First-principles data

Within r2SCAN+D3(BJ), C2F6Zn (P2_1/c) (under 2 GPa) (remark: doubtful) is found to have a me* of 2.02 mₑ.

Ni8B3C (P422) (+2.4% biaxial strain in the (110) plane, other dimensions held) was studied in r2SCAN, where its average nearest-neighbor distance ⟨dNN⟩ equals 2.115 angstrom, its shortest B–X distance (X in the first shell) equals 2.100 angstrom and its distance from boron to the furthest atom in its first coordination sphere equals 2.186 angstrom.

Within HSE06, ScAl6GaN8 (scandium aluminum gallium nitride) (P3m1) (+3.6% strain along [0001], no Poisson relaxation) is found to have a calculated minimum direct energy gap of 4.222 eV and a 50th-percentile optical transition energy of 9.438 eV.

Within PBEsol, Ni2AgCuSn4 (P-3m1) is found to have a formation energy per atom of -0.2 eV per atom.